DFT results

[r2SCAN+rVV10] ZnBr3Cl [C2/c, monoclinic] (remark: without LO-TO splitting): highest phonon wavenumber at q = 0 (without LO–TO splitting) = 298 cm^-1
[r²SCAN] CsKHfCl6 [P-43m]: magnetic moment per atom = 0.00 μ_B/atom
[r2SCAN+rVV10] rock-salt SnAs [Fm-3m]: volumetric mass density = 6.85 g/cm³, energy relative to competing phases = -8 meV/atom, atomization energy per atom = 3.35 eV per atom, DOS at EF = 0.30 per eV per atom
[r²SCAN] LuTcB4 [Cmmm]: volumetric mass density = 8.78 g/cm³, energy relative to competing phases = 5 meV/atom, atomization energy per atom = 6.56 eV per atom, DOS at EF = 0.30 per eV per atom
[HSE] ordered Zr0.5Ti0.5Cl2 [P-6m2, hexagonal]: calculated E_gap = 1.04 eV
[r²SCAN] LiGeBO4 [I-4]: CBM effective mass = 0.60 m0
[r2SCAN, averaged at 300 K] BiNaF4 [I41/a, tetragonal]: ⟨mh*⟩ = 4.46 m0
[r2SCAN+rVV10] Rb3IF2 [P-3m1, trigonal]: cell volume per atom = 28.7 Å³/atom
[r2SCAN+rVV10] AgAcTe2 [P-421m, tetragonal] (remark: without LO-TO splitting): highest phonon wavenumber at q = 0 (without LO–TO splitting) = 146 cm^-1
[r²SCAN] In2Au3Li6Sb [I-4m2, tetragonal]: enthalpy of formation = -0.55 eV per atom
[r2SCAN+rVV10] Mg(ClO2)2 [P21/m]: enthalpy of formation = -0.73 eV per atom
[r²SCAN] sulvanite-type TaCu3Se4 [P-43m, cubic]: volumetric mass density = 6.27 g/cm³, energy relative to competing phases = -90 meV/atom, atomization energy per atom = 4.32 eV per atom
[r2SCAN+rVV10] VO2(ClO2) [P1], no spin: cell volume per atom = 13.1 Å³/atom
[r²SCAN] Ca(N3)Cl [P21/m]: enthalpy of formation = -0.94 eV per atom
[r²SCAN] HfSrCs2O4 [C2221, orthorhombic]: enthalpy of formation = -2.70 eV per atom
[r²SCAN] Be4BaAs3 [P4/mmm, tetragonal]: enthalpy of formation = -0.39 eV per atom
[r²SCAN] Sn5Hg6Cs5F29 [P2/m, monoclinic]: cell volume per atom = 19.5 Å³/atom
[r²SCAN] Ba3PCl3 [Pm-3m, cubic]: pressure derivative of the average refractive index (dn/dP) = 29.92 10⁻³ per GPa, maximum stress-optic coefficient = 44.91 per TPa, largest longitudinal-mode acousto-optic figure of merit = 44.97 10⁻¹⁵ s³/kg, maximum Brillouin figure of merit n⁷p²/(ρv) = 1408.7 10⁻⁹ m² s/kg
[r²SCAN] NbULiO6 [P21/c, monoclinic]: volumetric mass density = 5.89 g/cm³, energy relative to competing phases = -14 meV/atom, atomization energy per atom = 6.40 eV per atom
[GGA-PBEsol] ZnAgPO4 [I-4, tetragonal] (remark: without LO-TO splitting): highest phonon wavenumber at q = 0 (without LO–TO splitting) = 975 cm^-1
[r2SCAN, averaged at 300 K] InMgS2Br [R-3m, rhombohedral]: ⟨mh*⟩ = 2.66 m0
[r2SCAN+rVV10] SnCu2BaTe4 [Ama2, orthorhombic]: enthalpy of formation = -0.63 eV per atom
[GGA-PBE] BaKSiP2 [Fmmm, orthorhombic]: calculated E_gap = 0.00 eV
[r²SCAN] SrCdSi2O6 [C2/c]: hole effective mass in the heaviest direction = 7.03 m0, splitting between the top two valence bands at the VBM = 0.30 eV, smallest vertical gap to the next band up among states near the conduction band edge = 2.59 eV, closest approach in energy of the top valence band to the next lower band around the VBM = 0.08 eV, energy separation between the CBM and the opposite-spin conduction band edge = 0.00 eV, depth of the highest opposite-spin valence state below the valence band maximum = 0.00 eV